When orthorhombic AuNb (Cmme) is calculated with r²SCAN, the mass per unit volume is 13.63 g/cm³, the E_coh is 5.04 eV per atom and the density of states at the Fermi level is 0.64 per eV per atom.

We ran r²SCAN on monoclinic Ga2Ag2TeS3 (C2) and found that its mass per unit volume is 5.10 g/cm³, its decomposition energy (negative if stable) is 25 meV/atom and its E_coh is 3.34 eV per atom.

When Nb2BN (Cmcm) is measured, the density is 7.85 g/cm³ (orthorhombic, powder, X-ray density, nitrogen-deficient Nb2BN(1-x), X-ray diffraction). We ran GGA-PBEsol on orthorhombic Nb2BN (Cmcm) and found that its mass per unit volume is 8.06 g/cm³, its decomposition energy (negative if stable) is 13 meV/atom and its density of states at the Fermi level is 0.27 per eV per atom.

As measured, Ta3Ge (Fe3P type, I-4) has a density of 14.83 g/cm³ (X-ray density, X-ray powder diffraction). We ran LDA on beta-Ta3Ge and found that its mass per unit volume is 15.41 g/cm³, its decomposition energy (negative if stable) is -24 meV/atom and its density of states at the Fermi level is 0.53 per eV per atom.